formula; functional; remark; thermochemical threshold energy at 0 K [eV]
gas-phase dissociative electron attachment e⁻ + BBr3(SMe2) → BBr2(SMe2)⁻ (as loosely held pieces) + Br; ωB97M-V//ωB97X-D3(BJ); "not checked against measurements; a ground state's spin is unsure"; 3.07
the gas-phase dissociative electron attachment e⁻ + Ru(allyl)2(CO) → Ru(allyl)(CO)⁻ + allyl; PBE0-D3(BJ)//ωB97X-D3(BJ); "not checked against measurements; a ground state's spin is unsure"; 1.84
the gas-phase dissociative ionization e⁻ + AsHEt → AsEt⁺ + H + 2 e⁻; PBE0-D3(BJ)//ωB97X-D3(BJ); not checked against measurements; 11.28
gas-phase electron-impact dissociative ionization Zn(NH2) + e⁻ → Zn⁺ + NH2 + 2e⁻; ωB97M-V//ωB97X-D3(BJ); not checked against measurements; 10.44
gas-phase ion-pair formation e⁻ + InMe2I → InMe2⁺ + I⁻ + e⁻; ωB97M-V//ωB97X-D3(BJ); not checked against measurements; 6.03
Br-atom loss on electron ionization of gaseous InCl2Br (products: InCl2⁺ + Br + 2 e⁻); ωB97M-V//ωB97X-D3(BJ); not checked against measurements; 11.22
gas-phase DEA reaction SiH2 + e⁻ → SiH + H⁻; CCSD(T)//ωB97X-D3(BJ); not checked against measurements; 2.52
gas-phase dissociative ionization e⁻ + SiHMeCl → SiMeCl⁺ + H + 2 e⁻; r2SCAN-D4//ωB97X-D3(BJ); not checked against measurements; 10.95
gas-phase dissociative electron attachment e⁻ + Ta(NMe2)4 → Ta(NMe2)3 + NMe2⁻; ωB97M-V//ωB97X-D3(BJ); not checked against measurements; 3.16
the gas-phase dissociative ionization e⁻ + Si(OEt)4 → Si(OEt)3 + OEt⁺ (rearranged) + 2 e⁻; r2SCAN-D4//ωB97X-D3(BJ); not checked against measurements; 11.38
Ti⁻ + S channel of DEA to gaseous TiS; PBE0-D3(BJ)//ωB97X-D3(BJ); not checked against measurements; 4.52
gas-phase dissociative ionization e⁻ + ZnEt(iBu) → Zn(iBu) + C2H5⁺ + 2 e⁻; B2GP-PLYP-D3(BJ)//ωB97X-D3(BJ); not checked against measurements; 10.86
electron-induced dipolar dissociation of gaseous SiBr4 into Br⁻ and SiBr3⁺; CCSD(T)//ωB97X-D3(BJ); not checked against measurements; 8.06
electron-induced dipolar dissociation of gaseous AsO2F into F⁻ and AsO2⁺; B2GP-PLYP-D3(BJ)//ωB97X-D3(BJ); not checked against measurements; 11.18
the gas-phase dissociative electron attachment e⁻ + HfClBr → HfCl⁻ + Br; B2GP-PLYP-D3(BJ)//ωB97X-D3(BJ); not checked against measurements; 4.24
gas-phase dissociative ionization e⁻ + GaMe(OAc) → Ga(OAc)⁺ + CH3 + 2 e⁻; B2GP-PLYP-D3(BJ)//ωB97X-D3(BJ); not checked against measurements; 9.93
gas-phase dissociative electron attachment e⁻ + Rh(OMe)2 → Rh(OMe)⁻ + OCH3; CCSD(T)//ωB97X-D3(BJ); "not checked against measurements; a ground state's spin is unsure"; 2.18
F-atom loss on electron ionization of gaseous CHFI2 (products: CHI2⁺ + F + 2 e⁻); CCSD(T)//ωB97X-D3(BJ); -; 12.12
electron-induced dipolar dissociation of gaseous ZnH(CF3) into H⁻ and Zn(CF3)⁺; ωB97M-V//ωB97X-D3(BJ); not checked against measurements; 10.82
gas-phase dissociative ionization e⁻ + InMe3(NHMe2) → InMe2(NHMe2)⁺ + CH3 + 2 e⁻; r2SCAN-D4//ωB97X-D3(BJ); not checked against measurements; 7.56
the gas-phase dissociative ionization e⁻ + SF → S + F⁺ + 2 e⁻; r2SCAN-D4//ωB97X-D3(BJ); not checked against measurements; 21.24
gas-phase dissociative electron attachment e⁻ + PtMe3(OH) → PtMe2(OH)⁻ + CH3; ωB97M-V//ωB97X-D3(BJ); not checked against measurements; -0.17
gas-phase electron-impact dissociative ionization MnCl(CO)4 + e⁻ → Cl⁺ + Mn(CO)4 + 2e⁻; PBE0-D3(BJ)//ωB97X-D3(BJ); "not checked against measurements; a ground state's spin is unsure"; 16.67
gas-phase DEA channel InH(OH2) + e⁻ → InH⁻ + H2O; PBE0-D3(BJ)//ωB97X-D3(BJ); not checked against measurements; -0.10
gas-phase electron-impact dissociative ionization e + Ni(C2H4)(CO)3 → Ni(CO)3⁺ + C2H4 + 2e; r2SCAN-D4//ωB97X-D3(BJ); "not checked against measurements; the double hybrid and the other functionals disagree"; 9.54
the gas-phase dissociative ionization e⁻ + HfCpH3 → HfCpH2⁺ + H + 2 e⁻; CCSD(T)//ωB97X-D3(BJ); not checked against measurements; 9.73
fragmentation of gaseous BCl2(NSi2H6) into BCl2 and NSi2H6⁻ upon electron capture; B2GP-PLYP-D3(BJ)//ωB97X-D3(BJ); not checked against measurements; 2.91
electron-induced dipolar dissociation of gaseous YO(OH) into O⁻ and Y(OH)⁺; B2GP-PLYP-D3(BJ)//ωB97X-D3(BJ); not checked against measurements; 10.82
gas-phase dissociative ionization e⁻ + SiCl(OEt) → SiCl + OEt⁺ (rearranged) + 2 e⁻; PBE0-D3(BJ)//ωB97X-D3(BJ); not checked against measurements; 10.95
the gas-phase dissociative ionization e⁻ + GaMe(PH3) → GaMe + PH3⁺ + 2 e⁻; ωB97M-V//ωB97X-D3(BJ); not checked against measurements; 9.94
gas-phase electron-impact dissociative ionization e + RuCl2(CO)4 → RuCl2(CO)3⁺ + CO + 2e; r2SCAN-D4//ωB97X-D3(BJ); not checked against measurements; 10.51
gas-phase dissociative electron attachment e⁻ + AlMe(NH2)2 → AlMe(NH2)⁻ + NH2; PBE0-D3(BJ)//ωB97X-D3(BJ); not checked against measurements; 3.57